{"formula": "4H-silicon carbide", "case": "substitutional P on the Si site adjacent to substitutional Ti on the Si site (PSi–TiSi), 4H polytype, charge 0, spin 1/2, on the quasi-cubic site of Si and the quasi-cubic site of Si, about C1 symmetry", "xc": "DD-PBE0 on HSE06 geometries", "integrated spin density summed over all C sites [electrons]": 0.10, "integrated spin density summed over all P sites [electrons]": 0.02, "integrated spin density summed over all Si sites [electrons]": 0.13, "integrated spin density summed over all Ti sites [electrons]": 0.76}